Computed values

InAlN2 in P3m1, #156 by PET-OMat-S (machine-learned potential) → lowest q = 0 optical phonon frequency ν_opt (minus sign if imaginary) 148.2 cm^-1
cubic cadmium fluoride by r²SCAN+D3(BJ) (remark: doubtful) → lowest q = 0 optical phonon frequency ν_opt (minus sign if imaginary) 239.4 cm^-1
PbBrI, isolated sheet by DFT (PBEsol) → lowest q = 0 optical phonon frequency ν_opt (minus sign if imaginary) 63.03 cm^-1
In3Na5O4 in P2, #3 by SevenNet-l3i5 (machine-learned potential) → lowest q = 0 optical phonon frequency ν_opt (minus sign if imaginary) -26.08 cm^-1
Co2NiPt3 in P-3m1, #164 by EAM (force field) → lowest q = 0 optical phonon frequency ν_opt (minus sign if imaginary) 79.71 cm^-1
AuZn2 in I4/mmm, #139, +1.5% uniaxial strain along [110] by PET-MAD-S 1.6 (machine-learned potential) → lowest q = 0 optical phonon frequency ν_opt (minus sign if imaginary) 97.13 cm^-1
nickel diarsenide in C2/c, #15 by DFT (PBE) → lowest q = 0 optical phonon frequency ν_opt (minus sign if imaginary) 85.25 cm^-1
BaSb2O6 in P-31m by DFT (PBEsol) → lowest q = 0 optical phonon frequency ν_opt (minus sign if imaginary) 92.77 cm^-1
Sr3O2Se in P-3m1, #164, on the lattice of Sr3O2S by DFT (PBEsol) → lowest q = 0 optical phonon frequency ν_opt (minus sign if imaginary) 88.44 cm^-1, average high-frequency dielectric constant 4.941, orientationally averaged refractive index in the long-wavelength limit 2.223, Δn (ne − no) -0.080
Ga2NP in P3m1 by vdW-DF → lowest q = 0 optical phonon frequency ν_opt (minus sign if imaginary) 97.01 cm^-1
Ge3SeTe2 in C2/m, #12 by PET-OMat-S (machine-learned potential) → lowest q = 0 optical phonon frequency ν_opt (minus sign if imaginary) -99.41 cm^-1
trigonal selenium in P3221, #154, -1.6% biaxial strain in the (10-10) plane by PET-OMat-S+D3(BJ) (machine-learned potential) → lowest q = 0 optical phonon frequency ν_opt (minus sign if imaginary) 117.4 cm^-1
CoCu2 in C2/m by EAM (force field) → lowest q = 0 optical phonon frequency ν_opt (minus sign if imaginary) 143.0 cm^-1
WMoS2Te2 in P3m1, #156, +1.5% biaxial strain in the (0001) plane by PBE+D3(BJ) → lowest q = 0 optical phonon frequency ν_opt (minus sign if imaginary) 30.52 cm^-1
HfCu in R-3m, #166 by PET-OMAD-S (machine-learned potential) → lowest q = 0 optical phonon frequency ν_opt (minus sign if imaginary) 95.94 cm^-1
Sn3P4 in P63/m by PET-OMAD-S (machine-learned potential) → lowest q = 0 optical phonon frequency ν_opt (minus sign if imaginary) -107.0 cm^-1